| Formula | Space group | Theory | Result |
|---|---|---|---|
| LaAu3Bi | Cmcm, #63 | r2SCAN meta-GGA | density of states at the Fermi energy 0.48 per eV per atom |
| RuO3 | P6_322, #182 | r2SCAN meta-GGA | VLT (10 nm film) 33 %; bandwidth of hyperbolic dispersion 0.00 eV; mean interband ε″ (800–2500 nm) 43 |